1. amorphous InGaZnO4 of low density (4.75 g/cm³), Ga atom (bonded to 4 O at 1.81 to 1.90 Å) (the lower in coupling of 2 such), defect-free, quenched sample 1: HSE06 on r2SCAN geometries (remark: such values missed their lab check; a learned potential made the glass) gallium-71 quadrupolar coupling C_Q -19.1 MHz